Simulation summary

crystal, space group, theory, bulk modulus [GPa]
Hg2Zn4S2TeSe3, "Cm, #8", Stillinger-Weber (force field), 71
Ga5PAs3Sb, R3m, DFT-PBEsol, 66
cobalt digermanide, "Fm-3m, #225", DFT (r2SCAN), 138
Rh3Ni, "Pm-3m, #221", PET-OMat-S (machine-learned potential), 231
BeCd4SeS4, P1, DFT-PBEsol, 65
TiMoSi, "Pnma, #62", DFT-PBEsol, 198
Hf3P, "Cmcm, #63", DFT-PBEsol, 143
Sc3RuPt2, "P4/mmm, #123", DFT-PBEsol, 158
Fe3NiN, "Pm-3m, #221", DFT (r2SCAN), 204
ScAgSe2, P-3m1, MACE-MPA-0 (machine-learned potential), 61
CaLa2ZrO6, R-3, DFT-PBEsol, 100
Sb4TeSe3Br4, "P3m1, #156", DFT (LDA), 30
Al4SnSiSe2, I-4, PET-OMAD-S+D3(BJ) (machine-learned potential), 59
LiAg3Pb4Te4F4, I-42m, PET-MAD-S 1.6 (machine-learned potential), 49
Co3NiAu2Cu2N2, "Fmmm, #69", SevenNet-0 (machine-learned potential), 134
Sr2SeI2, "C2/m, #12", r2SCAN+D3(BJ), 18